Calculated properties

Q: What does Boltzmann equation in r²SCAN+U, with F's mass set to 59 give for Be4CuO4F in P-3m1 (temperature: 300, grain: 20, mass of: F, mass: 59.0)?
A: The mean lattice thermal conductivity in grains of 20 nm at 300 K by the Boltzmann equation in r2SCAN+U, with one element's mass changed is 25.34 W/(m K).

Task: estimate the Boltzmann equation in r²SCAN+U, with Co's mass set to 27 result for CoAl3O6 in R3 (temperature: 300, grain: 20, mass of: Co, mass: 27.0).
Answer: mean lattice thermal conductivity in grains of 20 nm at 300 K by the Boltzmann equation in r2SCAN+U, with one element's mass changed 11.53 W/(m K)